Simulation summary

crystal, symmetry, system, theory, remark, result
AgYS2, "C2/m, No. 12", -, DFT-PBEsol, -, static k value 13.9
Be2Cd3SSe4, Imm2, -, hybrid DFT (HSE06), -, calculated band gap 2.32 eV
AgCuTi4, "P4/mmm, No. 123", -, hybrid DFT (HSE06), -, density of states N(E) averaged over approximately EF ± 0.2 eV 0.380 states/eV per atom
NiPtGe2, "Pmc2_1, No. 26", -, DFT-PBEsol, -, electron-phonon coupling strength λ 0.252; mean free path le of conduction electrons at 300 K 9.994 nm
ordered Ge0.25Sn0.75O2, "Pmmm, No. 47", in the HfSn3O8 lattice, DFT (LDA), -, calculated band gap 0.00 eV
ScBiF6, "R-3, No. 148", -, DFT (r2SCAN), doubtful, volume 19.6 A^3/atom
Mg4TaVAs6, Cm, -, DFT (r2SCAN), -, conduction-band effective mass 0.81 mₑ
ordered In0.8Ga0.2As0.8P0.2, "Imm2, No. 44", -, DFT (r2SCAN), -, mean separation ⟨d⟩ between indium and its 4 closest neighbors 2.623 Å